DFT (r2SCAN) gives an interstitial B atom in ordered Hf₀.₅Zr₀.₅O₂ (#65) a nearest-neighbour B–O distance, charge state -3 of 1.57 Å, a nearest-neighbour B–O distance, charge state -4 of 1.57 Å and a nearest-neighbour B–O distance, charge state -5 of 1.58 Å.